Simulation summary

S2 V3 (R32, no. 155) by PET-OMat-S (machine-learned potential) => E_f -0.5 eV atom⁻¹
CrFeZn2 (P4/mmm) by PET-OMat-S (machine-learned potential) (remark: not the ground state) => E_f 0.2 eV atom⁻¹
B4 Co18 Ho5 Ni3 (P6/mmm, no. 191) by PBE => E_f -0.3 eV atom⁻¹
Ga1 Ni2 (P6_3/mmc, no. 194) by PBE (remark: doubtful: it includes the strain energy of another functional's geometry) => E_f -0.3 eV atom⁻¹
CuGaS2 (copper gallium sulfide) (Amm2, no. 38) by LAK (remark: doubtful: it includes the strain energy of another functional's geometry) => E_f -0.7 eV atom⁻¹
Bi1 O6 Sr2 Ta1 (I4/m, no. 87) by SevenNet-l3i5 (machine-learned potential) => E_f -2.5 eV atom⁻¹
In3 O6 Y1 (R3, no. 146) by LDA => E_f -2.4 eV atom⁻¹
FeCoPtNi (Pmmm) by WC (remark: doubtful: it includes the strain energy of another functional's geometry) => E_f -0.1 eV atom⁻¹
Nb1 Re1 S2 Se2 (P3m1, no. 156) by r²SCAN+rVV10 => E_f -0.7 eV atom⁻¹
Ga4P3As (Cm) by PBE+D3(BJ) (remark: doubtful: it includes the strain energy of another functional's geometry) => E_f -0.4 eV atom⁻¹
Al2 Rh1 Ru1 (P4/mmm, no. 123) by PBEsol => E_f -0.9 eV atom⁻¹
Co1 Fe2 Pt1 (Pmmm, no. 47) by PET-OMat-S (machine-learned potential) => E_f -0.1 eV atom⁻¹
C6 Si5 Ta1 (P3m1, no. 156) by PET-OMat-S (machine-learned potential) => E_f -0.1 eV atom⁻¹
Ga1 In1 Se2 (P-6m2, no. 187) by LDA => E_f -0.5 eV atom⁻¹
Al1 As1 Ga1 P3 (Imm2, no. 44) by PBE => E_f -0.1 eV atom⁻¹
As3 Ca6 P1 (R-3m, no. 166) by LDA (remark: doubtful: it includes the strain energy of another functional's geometry) => E_f -0.9 eV atom⁻¹